DFT results

At the AMSET without the carriers' screening of phonons (r2SCAN's bands fitted to HSE06's, with spin-orbit coupling) level, HgMg2Te3 (Imm2, no. 44) (temperature: 600, bands: hse06, carriers: holes, doping: 19) shows an AMSET-calculated hole mobility μ_h at 600 K of 9 cm² V⁻¹ s⁻¹, an AMSET-calculated p-type mobility at 600 K along the axis with the second-highest mobility of 8 cm² V⁻¹ s⁻¹, a polar optical phonon (POP) fraction of intrinsic hole scattering at 600 K of 96 %, a Fröhlich scattering rate for holes in the pristine material at 600 K of 241.0 per ps, an AMSET carrier mobility at a p-type doping level of 10¹⁹ cm⁻³ and T = 600 K of 9 cm² V⁻¹ s⁻¹ and a σ (p = 10¹⁹ cm⁻³, 600 K, AMSET) of 14 S/cm.
According to AMSET without the carriers' screening of phonons (r2SCAN's bands fitted to HSE06's, with spin-orbit coupling), Sr2SeS (R-3m) has an AMSET-calculated hole mobility μ_h at 600 K of 4 cm² V⁻¹ s⁻¹, a p-type PF_max (AMSET, 600 K) of 3.1 μW/(cm K²), an AMSET thermopower at 600 K for 10¹⁹ cm⁻³ hole doping of 395 μV/K, a peak p-type ZT at 600 K with an assumed lattice thermal conductivity of 0.16, an AMSET-calculated p-type mobility at 600 K along the axis with the second-highest mobility of 5 cm² V⁻¹ s⁻¹ and a Fröhlich scattering rate for holes in the pristine material at 600 K of 437.5 per ps.
At the AMSET without the carriers' screening of phonons (r2SCAN's bands fitted to HSE06's, with spin-orbit coupling) level, SnInCuS4 thiospinel (Imma, no. 74) shows an AMSET-calculated hole mobility μ_h at 600 K of 7 cm² V⁻¹ s⁻¹, a p-type PF_max (AMSET, 600 K) of 23.7 μW/(cm K²), an AMSET thermopower at 600 K for 10¹⁹ cm⁻³ hole doping of 572 μV/K, a peak p-type ZT at 600 K with an assumed lattice thermal conductivity of 1.00, an AMSET-calculated p-type mobility at 600 K along the axis with the second-highest mobility of 7 cm² V⁻¹ s⁻¹ and a Fröhlich scattering rate for holes in the pristine material at 600 K of 189.4 per ps.
At the AMSET without the carriers' screening of phonons (r2SCAN's bands fitted to HSE06's, with spin-orbit coupling) level, InBi3Se6 (R3m, no. 160) shows an AMSET-calculated hole mobility μ_h at 600 K of 60 cm² V⁻¹ s⁻¹, a p-type PF_max (AMSET, 600 K) of 2.2 μW/(cm K²), an AMSET thermopower at 600 K for 10¹⁹ cm⁻³ hole doping of 140 μV/K, a peak p-type ZT at 600 K with an assumed lattice thermal conductivity of 0.11, an AMSET-calculated p-type mobility at 600 K along the axis with the second-highest mobility of 65 cm² V⁻¹ s⁻¹ and a Fröhlich scattering rate for holes in the pristine material at 600 K of 112.8 per ps.
At the AMSET without the carriers' screening of phonons (r2SCAN's bands fitted to HSE06's, with spin-orbit coupling) level, orthorhombic indium(II) sulfide shows an AMSET-calculated hole mobility μ_h at 600 K of 24 cm² V⁻¹ s⁻¹, a p-type PF_max (AMSET, 600 K) of 6.8 μW/(cm K²), an AMSET thermopower at 600 K for 10¹⁹ cm⁻³ hole doping of 333 μV/K, a peak p-type ZT at 600 K with an assumed lattice thermal conductivity of 0.33, an AMSET-calculated p-type mobility at 600 K along the axis with the second-highest mobility of 27 cm² V⁻¹ s⁻¹ and a Fröhlich scattering rate for holes in the pristine material at 600 K of 141.4 per ps.
According to AMSET without the carriers' screening of phonons (r2SCAN's bands fitted to HSE06's, with spin-orbit coupling), AlCdSbTe (R3m, no. 160) has an AMSET-calculated hole mobility μ_h at 600 K of 63 cm² V⁻¹ s⁻¹, a p-type PF_max (AMSET, 600 K) of 16.3 μW/(cm K²), an AMSET thermopower at 600 K for 10¹⁹ cm⁻³ hole doping of 316 μV/K, a peak p-type ZT at 600 K with an assumed lattice thermal conductivity of 0.52, an AMSET-calculated p-type mobility at 600 K along the axis with the second-highest mobility of 80 cm² V⁻¹ s⁻¹ and a Fröhlich scattering rate for holes in the pristine material at 600 K of 58.7 per ps.
According to AMSET without the carriers' screening of phonons (r2SCAN's bands fitted to HSE06's, with spin-orbit coupling), wolframite-type ScTaO4 (P2/c) has an AMSET-calculated hole mobility μ_h at 600 K of 1 cm² V⁻¹ s⁻¹, a p-type PF_max (AMSET, 600 K) of 4.6 μW/(cm K²), an AMSET thermopower at 600 K for 10¹⁹ cm⁻³ hole doping of 585 μV/K, a peak p-type ZT at 600 K with an assumed lattice thermal conductivity of 0.26, an AMSET-calculated p-type mobility at 600 K along the axis with the second-highest mobility of 1 cm² V⁻¹ s⁻¹ and a Fröhlich scattering rate for holes in the pristine material at 600 K of 409.7 per ps.
At the AMSET without the carriers' screening of phonons (r2SCAN's bands fitted to HSE06's, with spin-orbit coupling) level, magnesium carbodiimide (MgCN2) (R-3m, no. 166) shows an AMSET-calculated hole mobility μ_h at 600 K of 2 cm² V⁻¹ s⁻¹, a p-type PF_max (AMSET, 600 K) of 4.6 μW/(cm K²), an AMSET thermopower at 600 K for 10¹⁹ cm⁻³ hole doping of 496 μV/K, a peak p-type ZT at 600 K with an assumed lattice thermal conductivity of 0.22, an AMSET-calculated p-type mobility at 600 K along the axis with the second-highest mobility of 2 cm² V⁻¹ s⁻¹ and a Fröhlich scattering rate for holes in the pristine material at 600 K of 514.2 per ps.
According to AMSET without the carriers' screening of phonons (r2SCAN's bands fitted to HSE06's, with spin-orbit coupling), AgCd2AlS4 (Pmn21) (temperature: 600, bands: hse06, carriers: holes, doping: 19) has an AMSET-calculated hole mobility μ_h at 600 K of 2 cm² V⁻¹ s⁻¹, an AMSET-calculated p-type mobility at 600 K along the axis with the second-highest mobility of 2 cm² V⁻¹ s⁻¹, a polar optical phonon (POP) fraction of intrinsic hole scattering at 600 K of 91 %, a Fröhlich scattering rate for holes in the pristine material at 600 K of 345.9 per ps, an AMSET carrier mobility at a p-type doping level of 10¹⁹ cm⁻³ and T = 600 K of 2 cm² V⁻¹ s⁻¹ and a σ (p = 10¹⁹ cm⁻³, 600 K, AMSET) of 3 S/cm.
At the AMSET without the carriers' screening of phonons (r2SCAN's bands fitted to HSE06's, with spin-orbit coupling) level, ordered Hg0.5Zn0.5Te (I-42d, no. 122) shows an AMSET-calculated hole mobility μ_h at 600 K of 31 cm² V⁻¹ s⁻¹, a p-type PF_max (AMSET, 600 K) of 12.4 μW/(cm K²), an AMSET thermopower at 600 K for 10¹⁹ cm⁻³ hole doping of 352 μV/K, a peak p-type ZT at 600 K with an assumed lattice thermal conductivity of 0.51, an AMSET-calculated p-type mobility at 600 K along the axis with the second-highest mobility of 29 cm² V⁻¹ s⁻¹ and a Fröhlich scattering rate for holes in the pristine material at 600 K of 113.5 per ps.
At the AMSET without the carriers' screening of phonons (r2SCAN's bands fitted to HSE06's, with spin-orbit coupling) level, BiS2 (C2/m) shows an AMSET-calculated hole mobility μ_h at 600 K of 18 cm² V⁻¹ s⁻¹, a p-type PF_max (AMSET, 600 K) of 17.3 μW/(cm K²), an AMSET thermopower at 600 K for 10¹⁹ cm⁻³ hole doping of 422 μV/K, a peak p-type ZT at 600 K with an assumed lattice thermal conductivity of 0.70, an AMSET-calculated p-type mobility at 600 K along the axis with the second-highest mobility of 25 cm² V⁻¹ s⁻¹ and a Fröhlich scattering rate for holes in the pristine material at 600 K of 190.3 per ps.
At the AMSET without the carriers' screening of phonons (r2SCAN's bands fitted to HSE06's, with spin-orbit coupling) level, TaBa3Sb3O (Pnma, no. 62) shows an AMSET-calculated hole mobility μ_h at 600 K of 5 cm² V⁻¹ s⁻¹, a p-type PF_max (AMSET, 600 K) of 2.9 μW/(cm K²), an AMSET thermopower at 600 K for 10¹⁹ cm⁻³ hole doping of 382 μV/K, a peak p-type ZT at 600 K with an assumed lattice thermal conductivity of 0.15, an AMSET-calculated p-type mobility at 600 K along the axis with the second-highest mobility of 6 cm² V⁻¹ s⁻¹ and a Fröhlich scattering rate for holes in the pristine material at 600 K of 293.8 per ps.
At the AMSET without the carriers' screening of phonons (r2SCAN's bands fitted to HSE06's, with spin-orbit coupling) level, ordered CdTe0.25Se0.75 (Pmm2, no. 25) shows an AMSET-calculated hole mobility μ_h at 600 K of 14 cm² V⁻¹ s⁻¹, a p-type PF_max (AMSET, 600 K) of 5.8 μW/(cm K²), an AMSET thermopower at 600 K for 10¹⁹ cm⁻³ hole doping of 368 μV/K, a peak p-type ZT at 600 K with an assumed lattice thermal conductivity of 0.28, an AMSET-calculated p-type mobility at 600 K along the axis with the second-highest mobility of 8 cm² V⁻¹ s⁻¹ and a Fröhlich scattering rate for holes in the pristine material at 600 K of 187.5 per ps.
At the AMSET without the carriers' screening of phonons (r2SCAN's bands fitted to HSE06's, with spin-orbit coupling) level, Zn2Ba2Sb2O (P63/mmc, no. 194) shows an AMSET-calculated hole mobility μ_h at 600 K of 66 cm² V⁻¹ s⁻¹, a p-type PF_max (AMSET, 600 K) of 7.2 μW/(cm K²), an AMSET thermopower at 600 K for 10¹⁹ cm⁻³ hole doping of 230 μV/K, a peak p-type ZT at 600 K with an assumed lattice thermal conductivity of 0.27, an AMSET-calculated p-type mobility at 600 K along the axis with the second-highest mobility of 91 cm² V⁻¹ s⁻¹ and a Fröhlich scattering rate for holes in the pristine material at 600 K of 97.2 per ps.
According to AMSET without the carriers' screening of phonons (r2SCAN's bands fitted to HSE06's, with spin-orbit coupling), Cd3Te2Se (Imm2, no. 44) (temperature: 600, bands: hse06, carriers: holes, doping: 19) has an AMSET-calculated hole mobility μ_h at 600 K of 18 cm² V⁻¹ s⁻¹, an AMSET-calculated p-type mobility at 600 K along the axis with the second-highest mobility of 16 cm² V⁻¹ s⁻¹, a polar optical phonon (POP) fraction of intrinsic hole scattering at 600 K of 94 %, a Fröhlich scattering rate for holes in the pristine material at 600 K of 151.7 per ps, an AMSET carrier mobility at a p-type doping level of 10¹⁹ cm⁻³ and T = 600 K of 15 cm² V⁻¹ s⁻¹ and a σ (p = 10¹⁹ cm⁻³, 600 K, AMSET) of 25 S/cm.
According to AMSET without the carriers' screening of phonons (r2SCAN's bands fitted to HSE06's, with spin-orbit coupling), ThCu2Sr2Se5 (C2/m, no. 12) has an AMSET-calculated hole mobility μ_h at 600 K of 4 cm² V⁻¹ s⁻¹, a p-type PF_max (AMSET, 600 K) of 4.9 μW/(cm K²), an AMSET thermopower at 600 K for 10¹⁹ cm⁻³ hole doping of 424 μV/K, a peak p-type ZT at 600 K with an assumed lattice thermal conductivity of 0.22, an AMSET-calculated p-type mobility at 600 K along the axis with the second-highest mobility of 4 cm² V⁻¹ s⁻¹ and a Fröhlich scattering rate for holes in the pristine material at 600 K of 391.0 per ps.